Simulation summary

[r2SCAN+rVV10] a free-standing (101) film of 8 cation layers cut from polar orthorhombic (Pca21) HfO2, polar axis c, with 4 H2O taken up on each face per 36 Å² cell (remark: not checked against measurements; it may have no barrier to the lower form; some molecules are loosely bound and turn easily; sensitive to the arrangement of H; only metastable; the k-mesh can miss a band edge): electron affinity (from the bulk band edge, polarization's negative face) = 1.93 eV